DFT results

crystal & symmetry & case & theory & remark & result \\
\hline
tetragonal CaBaSb & P4/nmm & - & r²SCAN & - & length of lattice vector a 4.995 Å; cell length c 8.959 Å; ρ$_{calc}$ 4.444 g/cm3; mean nearest-neighbour distance 3.380 Å; shortest interatomic contact 3.248 Å \\
rutile MgF2 & P42/mnm & S substituting for F, under -1% of biaxial strain in the (001) plane, 1 in 16 & GGA-PBEsol & - & total spin magnetic moment of the cell 1 μB; largest on-site spin moment 0.506 μB \\
hexagonal Al$_5$Mo & P6$_3$22 & substitutional manganese on the aluminum site (MnAl) (site 1 of 3), on 1 of 30 sublattice sites & HSE & doubtful: the cell isn't fully relaxed & density of electronic states g(E) within roughly 0.4 eV on either side of the Fermi level 0.172 states/eV per atom; spin polarisation near the Fermi level 5.60 %; total spin magnetic moment of the cell 4.851 μB; largest on-site spin moment 4.166 μB \\
L21 AlNi$_2$V & - & substitutional copper on the nickel site (Cu$_\text{Ni}$), on 1 of 16 sublattice sites & HSE & - & density of electronic states g(E) within roughly 0.4 eV on either side of the Fermi level 0.473 states/eV per atom \\